DFT results

PBEsol predicts that a (0001) slab of hcp Pb (film thickness 5.8 Å) (remark: doubtful: it includes the strain energy of another functional's geometry) has a surface energy of 0.29 J/m². In experiments on Pb (fcc, Fm-3m), the mean surface energy is 0.6 J/m².

r2SCAN gives TiVC2 in P4/mmm a density of states within about 0.4 eV of the Fermi level of 0.386 states/eV per atom.